{"formula": "pristine (100) surface of TiN", "case": "reaction Mo(NMe2)4 → C8H23MoN4* + H* (by C-H scission, on the surface's metal atoms; Mo(NMe2)4 = tetrakis(dimethylamido)molybdenum), 1.16 nm² surface unit cell, gas-phase pressure of 10 Pa", "xc": "transition-state theory on rev-vdW-DF2//r2SCAN+rVV10", "remark": "this method missed its lab check on sticking probabilities; assumes that the H is carried off; crowded by its periodic images; other bonds change too; the path was followed in a higher electronic state", "log10 of the net rate per site in s⁻¹, ignoring competing reactions (150 °C)": 4.2, "log10 of the net rate per site in s⁻¹, ignoring competing reactions (250 °C)": 4.1, "log10 of the net rate per site in s⁻¹, ignoring competing reactions (350 °C)": 4.1, "log10 of the net rate per site in s⁻¹, ignoring competing reactions (450 °C)": 4.1}
{"formula": "antipolar orthorhombic (Pbca) ZrO2 with Ti on 6.25% of the cation sites", "case": "clamped to the polar phase's (111) plane at -3% biaxial strain, in its own lowest orientation, one quasi-random Zr30Ti2O64 cell", "xc": "PBEsol", "remark": "not checked against measurements", "energy relative to the polar Pca21 film [meV per formula unit]": -21.9}
{"formula": "O vacancy near the amorphous SiO2/amorphous InGaZnO4 interface", "case": "a-SiO2 side, 5.6 Å from interface 2, site with 2 Si nearest neighbors", "xc": "HSE06", "remark": "one site in one model; shallow levels aren't counted", "stable charge with the Fermi level at the VBM of amorphous InGaZnO4 [e]": 2, "stable charge with the Fermi level at the CBM of amorphous InGaZnO4 [e]": 0.00}
{"formula": "gas-phase DEA channel AsH2(SH) + e⁻ → AsH2⁻ + SH", "xc": "B2GP-PLYP-D3(BJ)//ωB97X-D3(BJ)", "remark": "not checked against measurements", "thermochemical threshold energy at 0 K [eV]": 1.37}